We ran rev-vdW-DF2//r²SCAN+rVV10 on the reaction GaCl2* + F* + SiCl4(g) → GaCl3* + SiFCl3(g) at a top Ga atom (originally bonded to 5 F) on amorphous-state GaF$_3$ (cell area 1.39 nm²) (remark: not checked against measurements; a state may be metastable; one site of one small amorphous model) and found that its reaction energy ΔE for taking up the ligand is -0.44 eV. We ran PBEsol on B at the Y position next to an Y monovacancy in cubic Y$_2$O$_3$ (Ia$\bar{3}$) (minimum-energy geometry along the jump path) (remark: a rival form or path lies close; not checked against measurements) and found that its min eig(P$_{ij}$), elastic dipole tensor, q = -3, E$_F$ − E$_{VBM}$ = 0 (positive for expansion) is -3.4 eV, its elastic dipole P$_{mid}$ (intermediate eigenvalue, positive for outward expansion of the crystal), charge -3, E$_F$ = VBM is 2.9 eV and its P$_{max}$(q = -3, E$_F$ = E$_{VBM}$), largest eigenvalue of the elastic dipole tensor (positive = expansion) is 20.6 eV. We ran r²SCAN + transition-state theory with r²SCAN vibrations on Al$_2$Y (Fd$\bar{3}$m) (stoichiometric compound) (remark: this method missed its lab check on diffusion in compounds; a lower path may exist) and found that its activation energy for net-transport (not tracer) diffusion of Y at 300 °C is 2.34 eV, its log10 D_Y (cm²/s) at 100 °C, net transport, not tracer is -34.1, its log10 D_Y (cm²/s) at 300 °C, net transport, not tracer is -23.1, its log10 D_Y (cm²/s) at 400 °C, net transport, not tracer is -20.1, its diffusion prefactor D$_0$ for net transport of yttrium, not tracer is 0.003 cm²/s and its ΔV* for Y diffusion (net transport, not tracer) is 1.48 atomic volumes. When the BCl$_3$ adsorption complex on an isolated two-dimensional WSe$_2$ single layer (associative (non-dissociative) adsorption at 0.66 nm⁻²) is calculated with r²SCAN+rVV10 (remark: not checked against measurements), the ΔE$_{ads}$ (negative means binding) is -0.36 eV. When the gas-phase reaction Co(iPr-dad)2 → Co(CH3CH(CH3)NCHCHNH)(iPr-dad) + CH3CHCH2 (iPr-dad: 1,4-diisopropyl-1,4-diazabutadiene) is calculated with PBE0-D3(BJ) (remark: not checked against measurements), the ΔH_298K of reaction is 96.0 kJ mol⁻¹ and the ΔS at 298 K and 1 bar is 196 J/(mol K). We ran harmonic transition-state theory on r²SCAN+rVV10//rev-vdW-DF2 on the CH$_2$C(C)CC(CH)CH$_2$* + O* → CH$_2$C(C)CC(CH)CH* + OH* step on the (10$\bar{1}$5) surface of Ru (remark: the same calculation in rev-vdW-DF2 missed its lab check on barriers) and found that its base-10 logarithm of the per-site forward rate constant in s⁻¹ at 200 °C and unit coverages is -5.5, its base-10 logarithm of the per-site forward rate constant in s⁻¹ at 300 °C and unit coverages is -2.3, its base-10 logarithm of the per-site forward rate constant in s⁻¹ at 400 °C and unit coverages is 0.0 and its log₁₀(k_−1/s⁻¹), reverse step, per site with θ = 1 for each reacting adsorbate, T = 300 °C is 4.8. We ran r²SCAN-D4//ωB97X-D3(BJ) on the gas-phase protolysis SiH4 + HI → SiH3I + H2 (remark: the same calculation in ωB97M-V missed its lab check on activation energies) and found that its activation enthalpy ΔH‡ at 298 K for the singlet pathway from isolated reactants is 137.7 kJ mol⁻¹. We ran ωB97M-V/SMD//B3LYP-D4 with no outer waters on [B(H$_3$SiO$_4$)(OH)$_3$]- in aqueous media (tetrahedral, singlet, ligand bound by 1 O, protonated at O ×3; ligand, in any protonation state: silicate) and found that its HOMO energy is -10.129 eV, its LUMO level (possibly a diffuse orbital) is 0.655 eV, its solvation energy ΔE$_{solv}$ in implicit solvent is -305.0 kJ mol⁻¹ and its dipole moment relative to the centre of mass is 3.79 D. We ran HSE06 on r²SCAN geometries on an O atom (bonded to 1 Ga and 3 Zn; 3.86 Å from the defect) at an O vacancy holding one H (charge -1; as H on metal; the missing O was bonded to 1 In, 1 Ga and 1 Zn; nearest metals Ga at 2.1 Å, Zn at 2.3 Å, Zn at 3.1 Å, In at 3.4 Å and Zn at 3.5 Å) in amorphous In-Ga-Zn oxide (In:Ga:Zn = 1:3:6) (remark: such values missed their lab check; a learned potential made the glass; it may ionize in a larger cell; metals trap two of the electrons, and in HSE06 such forms are almost never as stable as charge +1) and found that its ¹⁷O NMR quadrupolar coupling parameter C_Q is -0.86 MHz. When the MoSi$_2$(112) surface reaction MoF$_6$* → MoF$_5$* + F* (tetragonal structure, Si-terminated slab, 16.9 at./nm² of preadsorbed Si) (A = 1.24 nm²) is calculated with RPBE//rev-vdW-DF2 (remark: the layer has a lower arrangement that the search missed; the surface itself rearranges; counts from the reactant's rearranged layer; only an estimate, as no saddle converged; the clean surface's value is doubtful; further bonds break past the saddle; the top lies below the separated reactants or products), the TS energy shift, covered minus clean surface, gas-referenced is -0.39 eV. We ran PBE0-D3(BJ)//ωB97X-D3(BJ) on the product complex of the gas-phase silylation Ru(EtCp)2 + SiH4 → Ru(EtCp)(SiH3) + EtCpH (singlet; EtCpH: 1-ethylcyclopentadiene) (remark: not checked against measurements) and found that its relative enthalpy ΔH at 298 K (isolated reactants taken as zero) is 30.8 kJ mol⁻¹. When interstitial O in a stack of monoclinic HfO2(001) between TaC(001) electrodes (2.1 Å from the electrode's outer plane at interface 2, 7.5×10¹³ per cm²) is calculated with HSE06 (remark: one site in one model; only its sign was checked against measurements), the change in n-type Schottky barrier height, ΔSBH_n (positive with rising EWF) is 0.16 eV. When Ta on In's site in bixbyite In2O3 (Ia-3) (charge +2, on the In site with 6 O at 2.13 to 2.23 Å, atom: In with 6 O at 2.15 to 2.31 Å, 3.4 Å from the defect) is calculated with r²SCAN ΔSCF (remark: such values missed their lab check, which had only other elements), the In 3d core-level shift relative to the same site in the perfect crystal is 0.85 eV, the In 3d XPS chemical shift vs. the mean of all indium sites in the defect-free crystal is 0.81 eV, the In 3d initial-state CLS vs. the equivalent site in defect-free bulk is 0.86 eV and the screening contribution to the In 3d binding-energy shift with respect to the corresponding site in the pristine crystal is -0.01 eV. When the reaction O(g) → O(surface) on O adsorbed on clean Cu(111), coverage 9.1 nm⁻² (cell area 0.66 nm²) is calculated with rev-vdW-DF2//r²SCAN+rVV10 (remark: r2SCAN+rVV10 missed its lab check; a rebuilt layer, which a real surface needn't reach), the average reaction energy from zero to this coverage is -4.66 eV. We ran PBEsol on r²SCAN geometries on copper impurity atoms dissolved in V$_2$N (P$\bar{3}$1m) (rich limits from the elemental reference phases or the onset of spontaneous vacancy formation, neglecting secondary compound phases) (remark: the same calculation in r2SCAN missed its lab check) and found that its activation energy for V-vacancy-mediated diffusion at equilibrium under V-rich conditions, referenced to the most stable site is 5.51 eV and its equilibrium E$_a$ for V-vacancy-assisted diffusion from the ground-state site, N-rich is 3.83 eV. We ran HSE06 on F at the C position in 4H-SiC (4H polytype, charge +2, spin 1/2, on the quasi-cubic site of C, about Cs symmetry, nucleus: Si with 4 C at 1.88 to 1.89 Å, 3.14 Å from the atom with the most spin) (remark: this charge is never the stable one) and found that its Voronoi spin population of the atom is 0.018 electrons, its N$_s$↑ − N$_s$↓ in the atom's PAW sphere is 0.011 electrons, its l = 1 component of the spin population in the atom's PAW sphere is 0.002 electrons and its integrated d spin density inside the atomic PAW sphere is 0.001 electrons. When a cluster of 2 Cu atoms on a MoSe$_2$ monolayer (lowest-lying isomer found, unreacted with the support) is calculated with r²SCAN+rVV10 (remark: this method missed its lab check), the energy gain per atom on clustering of isolated adatoms (positive if clustering is favourable) is 0.32 eV, the energy to remove one atom from the cluster as an isolated adatom is 0.64 eV, the E/atom above the bulk metal is 2.20 eV and the E$_b$ = (E$_{slab}$ + n E$_{atom}$ − E$_{cluster}$/slab)/n is 1.94 eV. When a neutral Ta atom interacting with a neutral Os atom in vacuum (b = 0 trajectory on the lowest electronic state found, as a function of relative translational energy) is calculated with scalar-relativistic r²SCAN (remark: not checked against measurements; lacks spin-orbit coupling, which matters here), the classical turning point at 1 eV is 1.661 Å, the classical turning point at 3 eV is 1.625 Å, the classical turning point at 10 eV is 1.534 Å, the classical turning point at 30 eV is 1.393 Å and the classical turning point at 100 eV is 1.187 Å. When interstitial O in NiAl (Pm-3m) is calculated with r2SCAN, the ΔV$_{rel}$, 216-site supercell is 12.1 Å^3 and the minimum interatomic distance between the defect atom and Al is 1.77 Å. We ran ωB97M-V//ωB97X-D3(BJ) on the gas-phase dissociative electron attachment e⁻ + AlMe2Br → AlMeBr + CH3⁻ (remark: not checked against measurements) and found that its thermochemical threshold at 0 K is 3.55 eV. When the aqueous conversion of [TaOF3(OH)(H2O)]⁻ (distorted octahedral, singlet) to [TaOF3(OH)]⁻ (square pyramidal, singlet) (reaction balanced with liquid water) is calculated with ωB97M-V/SMD//B3LYP-D4 with no outer waters (remark: not checked against measurements), the ΔG⦵ at 25 °C is 13.9 kJ mol⁻¹. We ran PBEsol on O on N's site next to a vacancy of N in theta-TaN (P-6m2) (in the lowest form on its migration path) (remark: a rival form or path lies close; not checked against measurements) and found that its relaxation volume is 0.0 Å^3. We ran scalar-relativistic ωB97M-V on an isolated pair of neutral F and Xe atoms (lowest electronic state found, classical scattering by the repulsive part of the potential, by centre-of-mass energy) (remark: not checked against measurements) and found that its elastic momentum-transfer cross section Q$_m$ at 100 eV is 3.31 Å², its elastic momentum-transfer cross section Q$_m$ at 300 eV is 2.04 Å², its elastic momentum-transfer cross section Q$_m$ at 1000 eV is 0.992 Å² and its elastic momentum-transfer cross section Q$_m$ at 3000 eV is 0.460 Å². We ran PBEsol on a self-supporting film (orientation (100), thickness 0.42 nm) of CoAl (Pm$\bar{3}$m) (3-atomic-layer slab, Al termination on both surfaces, 300 K, current ∥ [010]) (remark: not checked against measurements) and found that its width-normalized ballistic conductance is 5.30 G₀/nm, its specific ballistic conductance G$_b$/A is 0.969 ×10¹⁵ S/m², its ballistic conductance per unit area relative to bulk is 1.99, its σ/σ$_{bulk}$ (same constant τ) is 2.06 and its majority-spin ballistic conductance fraction G$_{maj}$/(G$_{maj}$ + G$_{min}$) is 60 %. When Ag at the Hf position in m-HfO$_2$ (μ$_{tot}$(q = +1) = 0 μB, μ$_{tot}$(q = 0) = 1 μB) is calculated with HSE06 (remark: one charge is never the lowest (negative U); from an extrapolated curve; such values missed their lab check), the structural relaxation energy of the q = +1 state from the atomic positions of the q = 0 state is 4.25 eV. We ran DLPNO-CCSD(T)/CBS//B3LYP-D4 plus ωB97M-V/SMD solvation on aqueous Si-N acid hydrolysis of Si(NH$_2$)$_3$-N(SiH$_3$)$_2$ (SiN cluster model) with H$_3$O⁺ (3 additional explicit water molecules, 1 M etchant, associative mechanism) (remark: this method missed its lab check; the change with temperature is unreliable; probably overstates the barrier, as another protonated group would leave first; ωB97M-V's Si-N barriers are far below those from measured etch rates) and found that its log10 of the pseudo-first-order Eyring rate constant per bond in s⁻¹ at 80 °C and 1 mol/L etchant is -0.1 and its log10 of the pseudo-first-order Eyring rate constant per bond in s⁻¹ at 160 °C and 1 mol/L etchant is 2.0. We ran rev-vdW-DF2 on the reaction NH3* + Br* → NH2* + HBr* on Si-terminated ZrSi2(021) (axes c < a < b) and found that its nitrogen-hydrogen distance in the activated complex (bond being broken) is 1.70 Å, its forming H-Br bond distance at the TS is 1.53 Å, its rigid-slab imaginary frequency at the first-order saddle point, given as a positive number is 281 cm^-1, its net QTAIM charge on the adsorbate in the transition state is -0.75 e and its zero-point energy correction to the forward activation energy is -0.17 eV. When the reaction of RhCl3 with HI to form RhCl2I and HCl in the gas phase is calculated with ωB97M-V//ωB97X-D3(BJ) (remark: this method missed its lab check on activation energies; a ground state's spin is unsure), the activation enthalpy ΔH‡ at 298 K for the singlet pathway from isolated reactants is -39.4 kJ mol⁻¹. We ran r2SCAN on a Ga atom (bonded to 4 O; to 5 O without the defect; 3.21 Å from the defect) at interstitial H (charge +1; as a hydroxyl; nearest metals Zn at 2.4 Å, Ga at 2.4 Å, In at 2.4 Å, Ga at 2.8 Å and In at 2.8 Å) in amorphous In-Ga-Zn oxide (In:Ga:Zn = 1:2:1) (remark: not checked against measurements; a learned potential made the glass; without the cell's charged background, about 0.2 eV higher per unit of positive charge; with the core hole its sign may differ) and found that its initial-state contribution to the Ga 1s binding energy shift from the average over Ga atoms in the defect-free film is 0.33 eV and its initial-state Ga 1s core-level binding energy shift relative to the same atom in the defect-free structure is 0.21 eV. We ran PBEsol on the band of the twist of SiH2 bonded to two Si (one mode per cell) at the reacting site before the step H* + H* → H2(g) (with one atom from each of two neighbouring top atoms that aren't dimerised (SiH-H and GeH-H); each site atom also has an outer H) on Si(001)-2x1 with a chemisorbed H layer (simulation cell of 2.4 nm²) (remark: not checked against measurements) and found that its surface-normal component of the infrared intensity per cell is 0.0 km/mol. We ran r²SCAN-D4//ωB97X-D3(BJ) on the gas-phase reaction MoO2Br2 + SiH3OH → MoO2(OSiH3)Br + HBr (second reactant: a molecular model of a lone silanol, in its smallest model; surface modeled: silica) (remark: not checked against measurements) and found that its 298 K reaction enthalpy is 4.0 kJ mol⁻¹. When Se on N's site in beta-Si3N4 (P63/m) (charge +1, on the N site with 3 Si at 1.73 to 1.74 Å) is calculated with r2SCAN, the Bader charge of one Si atom 3.1 Å from the defect center is 3.08 e, the average Bader charge of 2 Si atoms 3.3 Å from the defect center is 3.08 e, the average Bader charge of 2 N atoms 3.4 Å from the defect center is -2.31 e, the Bader charge of one N atom 4.4 Å from the defect center is -2.32 e, the Bader charge of one Si atom 4.6 Å from the defect center is 3.08 e and the average Bader charge of 2 Si atoms 5.2 Å from the defect center is 3.08 e.